Simulation summary

r2SCAN predicts that triclinic Cs4U3Mo3O20 (space group P1, no. 1) has a calculated smallest direct gap including spin–orbit coupling (SOC) of 2.01 eV.
r2SCAN+rVV10 predicts that rhombohedral KSbTe2S6 (space group R3, no. 146) has a hole effective mass m_h* in the (001) plane of 1.1 m₀ and a hole effective mass along the c axis of 2.0 m₀.
r2SCAN predicts that tetragonal ZrPdGa2 (space group P4/mmm, no. 123) has a mean Bader atomic volume of zirconium of 13.9 Å³, a mean Bader atomic volume of palladium of 19.8 Å³ and a mean Bader atomic volume of gallium of 16.6 Å³.
r2SCAN+U predicts that Li4MnSi2O7 (space group Cc) has a formation energy relative to the convex hull of 13 meV atom⁻¹ and a crystallographic density D_x of 2.90 g cm⁻³.
r2SCAN+rVV10 predicts that triclinic C20H28Cu3N4O16 (space group P-1, no. 2) has a J_s of 0.018 T.
r2SCAN+rVV10 predicts that monoclinic Nb2RhS6 (space group C2/m, no. 12) has a ⟨q_Bader⟩(Rh) of 0.32 e, a ⟨q_Bader⟩(Nb) of 1.90 e and a ⟨q_Bader⟩(S) of -0.69 e.
r2SCAN predicts that hexagonal Ti3Ni2Al3 (space group P-62m, no. 189) has a 3d-projected local density of states at the Fermi level per eV per titanium atom of 1.14, a 3d-projected local density of states at the Fermi level per eV per nickel atom of 0.61 and a 3p-projected local density of states at the Fermi level per eV per aluminum atom of 0.22.
r2SCAN predicts that tetragonal Sc4Pd5Zn (space group P4/mmm, no. 123) has a hyperbolic window width of 0.00 eV and a mean interband ε″ (800–2500 nm) of 28.
r2SCAN+rVV10 predicts that orthorhombic KH2SeI (space group Pmma, no. 51) has a 3p-projected electron count per K site in the occupied bands of 6.0, a potassium 3p band centre (filled states only, valence band top at zero) of -12.52 eV, a 1s-projected electron count per H site in the occupied bands of 0.7, a hydrogen 1s band centre (filled states only, valence band top at zero) of -4.44 eV, a 4p-projected electron count per Se site in the occupied bands of 4.4 and a 5p-projected electron count per I site in the occupied bands of 5.7.
r2SCAN predicts that cubic MoZn2 (space group Fd-3m, no. 227) has a Drude plasma frequency of 3.07 eV, an rms band velocity at the Fermi level of 4.09 ×10⁵ m/s and a ρ·λ of 22.2 ×10⁻¹⁶ Ω m².
r2SCAN predicts that triclinic Hf7SiO16 (space group P1, no. 1) has an incompressibility of 172 GPa.
r2SCAN+rVV10 predicts that monoclinic Y6CuTe5 (space group C2/m, no. 12) has an ε_2^inter(0.5 eV) of 23, an ε_2^inter(0.75 eV) of 21, an ε_2^inter(1 eV) of 19, an ε_2^inter(1.25 eV) of 13, an ε_2^inter(1.5 eV) of 8.4 and an ε_2^inter(2 eV) of 5.6.